DFT results

We ran RPBE//rev-vdW-DF2 on the elementary step BCl₃* + * → BCl₂* + Cl* on Ru(0001) (remark: not checked against measurements) and found that its reaction energy (each species adsorbed separately) is -0.89 eV.
When breakdown of SiHN(CH₃)₂ already adsorbed on molybdenum (110) into N(CH₃)₂* and SiH* is calculated with optB88-vdW//rev-vdW-DF2 (remark: not checked against measurements), the reaction energy (each species adsorbed separately) is -0.38 eV.